compound	method	remark	εs
amorphous lanthanum aluminum oxide (La0.54Al0.46O1.5)	DFT-r2SCAN	a learned potential made the glass	17.984
amorphous Ge28Se38S34	DFT-r2SCAN	a learned potential made the glass	6.666
a-Si:H (10 at.% H, 2.199 g/cc)	DFT-r2SCAN	a learned potential made the glass	14.699
amorphous Al44Nb29Hf27 oxide	DFT-r2SCAN	a learned potential made the glass	15.445